CH2CNC* → CH2C* + CN* on Rh(111) by optB88-vdW//rev-vdW-DF2 (remark: the same calculation in rev-vdW-DF2 missed its lab check) → barrier height from the adsorbed reactant to the transition state 0.55 eV
N-decorated O vacancy near the interface of amorphous Al2O3 on amorphous InGaZnO4, 1.2 Å into the a-Al2O3 from interface 1 by HISS (remark: one site in one model; the glass itself may hold the carrier; the same calculation in HSE06 missed its lab check) → (0/-1) charge transition level above the VBM of amorphous InGaZnO4 2.92 eV
HfO2:(La,W) in the polar Pca2₁ phase, on 6.25% and 3.12% of cation sites respectively, stress-free cell, one SQS of composition Hf29La2WO64, uniform +P to -P reversal, polar ↔ spacer layers by PBEsol (remark: not checked against measurements) → energy offset of the reversed-polarization state from the starting state, without dopant migration 2.4 meV per formula unit, half of the polarisation reversal 2P_s along the c-axis 52.2 μC/cm²
reaction Ru(Me-amd)2(CO)2(g) + SiH4(g) → RuSi(s) + 2 CH3NCCH2(g) + 2 HCN(g) + 2 CO(g) + 5 H2(g), Me-amd: N,N'-dimethylacetamidinate by RPBE//rev-vdW-DF2 (remark: this method missed its lab check, putting depositions too far uphill) → E_elec(products) − E_elec(reactants) 6.13 eV, free energy change of the reaction at 200 °C, 1 bar of each gas -1.04 eV, free energy change of the reaction at 300 °C, 1 bar of each gas -2.29 eV, free energy change of the reaction at 400 °C, 1 bar of each gas -3.55 eV
low-density a-InGaZnO4 (ρ = 4.75 g/cm³), In atom (with a share of the trapped electrons; neighbours O at 2.08, 2.17, 2.27 and 2.54 Å; nearest metal Ga at 2.61 Å; 1.46 Å from the defect) at an O vacancy (charge 0; the missing O was bonded to 2 In and 1 Ga; nearest metals In at 1.5 Å, Ga at 1.9 Å, Zn at 3.0 Å, In at 3.1 Å and Ga at 3.4 Å) by HSE06 on r2SCAN geometries (remark: such values missed their lab check, which had only other elements; a learned potential made the glass; includes a lasting rearrangement of the glass; the sign means little, as η is near 1) → ¹¹⁵In quadrupolar coupling constant C_Q -369 MHz, asymmetry parameter η of the electric field gradient tensor 0.94
α-cristobalite SiO2(101) with 4.9 single silanols per nm², band of the umbrella of CH3 bonded to C (2 modes per cell) at the reacting site after the step O-H* + Hf(MeCp)2Me(OMe) → O-Hf(MeCp)2(OMe)* + CH4, 1.6 nm² cell by PBEsol (remark: not checked against measurements; the product may have lower forms; rough, from few k-points) → IR intensity per cell summed over both in-plane directions 4.5 km/mol
a free-standing (001) film of 6 cation layers cut from tetragonal (P42/nmc) ZrO2, indexed on a 3.6 × 3.6 × 5.2 Å cell, with 2 NH3 taken up on each face per 26 Å² cell by r2SCAN+rVV10 (remark: not checked against measurements; it may have no barrier to the lower form; only metastable) → percent change in the distance between cation planes 1 and 2 with respect to the bulk (counting inward from each surface and averaging the two) 5.4 %, percent change in the distance between cation planes 2 and 3 with respect to the bulk (counting inward from each surface and averaging the two) 1.0 %, percent change in the distance between cation planes 3 and 4 with respect to the bulk (counting inward from each surface and averaging the two) 0.8 %
metal-ferroelectric-metal stack of (001)-oriented P4mm BaTiO3 and Pt(001) electrodes at zero bias, 17 cation-containing layers, TiO2 facing the electrodes, film at -3% equibiaxial strain, face-centred cubic Pt strained into registry with it, atomically abrupt, monodomain by r2SCAN+rVV10 (remark: not checked against measurements; a band edge is near the Fermi level in r2SCAN+rVV10, so carriers may spill into the film) → normalized out-of-plane polarization P/P_bulk in the middle of the film 93 %
β-ZrF4(100), reaction ZrI* + 3 F* → Zr vacancy + ZrF3I(g) at a top Zr atom (originally bonded to 6 F), 1.54 nm² cell by HSE06-D3(BJ)//r2SCAN+rVV10 (remark: not checked against measurements) → ΔE_des of the etch product 3.11 eV
reaction Al(iPr-amd)Cl2* → Al(iPr-amd)Cl* + Cl* on Al/Ni-terminated NiAl(110), iPr-amd: N,N'-diisopropylacetamidinate by harmonic transition-state theory on rev-vdW-DF2 (remark: this method missed its lab check on barriers) → log10 k_f(200 °C) in s⁻¹ 11.9, log10 k_f(300 °C) in s⁻¹ 12.1, log10 k_f(400 °C) in s⁻¹ 12.2, log10 k_b (s⁻¹ per site, unit coverages) at 300 °C 10.1, log10 γ at 300 °C, γ = reaction probability per gas-surface collision 0.0
initially clean bixbyite In2O3(111) with 1.7 O atoms per nm² each replaced by 2 F, 1.78 nm² supercell by r2SCAN+rVV10 → mean net atomic charge (Bader) of added F with 2 In neighbors -0.78 e, mean F-In bond distance for added F coordinated to 2 In 2.237 Å
the gas-phase dissociative electron attachment e⁻ + SiF3(OAc) → SiF3⁻ + OAc by B2GP-PLYP-D3(BJ)//ωB97X-D3(BJ) (remark: not checked against measurements) → reaction threshold energy from thermochemistry at 0 K 3.02 eV
3C-SiC (space group F-43m), Re on Si's site by r²SCAN (remark: the spin is unsure) → Re local moment for q = 0 (PAW sphere) 0.88 Bohr magnetons
gas-phase reaction BiMe2(SH) → BiMe2 + SH by a collision-limit estimate on PBE0-D3(BJ) (remark: not checked against measurements) → log10 of the upper-bound first-order rate constant (s⁻¹) in the high-pressure limit at 200 °C -10.2, log10 of the upper-bound first-order rate constant (s⁻¹) in the high-pressure limit at 300 °C -5.5, log10 of the upper-bound first-order rate constant (s⁻¹) in the high-pressure limit at 400 °C -2.1
diamond cubic Si (space group Fd-3m), Ag on Si's site next to interstitial H, charge +1, spin 1/2, about C1 symmetry, nucleus: H with 1 Si at 1.55 Å and 1 Ag at 1.77 Å, part of the defect, 2.97 Å from the atom with the most spin by r2SCAN on HSE06 geometries → ¹H isotropic hyperfine coupling constant -9.39 MHz, ¹H anisotropic hyperfine constant b (A∥ = a + 2b) 2.49 MHz, integrated spin magnetization in the atom's Voronoi volume 0.024 electrons
RuOF(a) → RuF(a) + O(a) on the Ru(0001) surface with a preadsorbed oxygen density of 3.9 atoms/nm², supercell area of 1.02 nm² by harmonic transition-state theory on r2SCAN+rVV10//rev-vdW-DF2 (remark: the same calculation in rev-vdW-DF2 missed its lab check on clean surfaces' barriers) → log10 k_f(200 °C) in s⁻¹ 9.2, log10 k_f(300 °C) in s⁻¹ 9.9, log10 k_f(400 °C) in s⁻¹ 10.3, log10 k_b (s⁻¹ per site, unit coverages) at 300 °C 7.7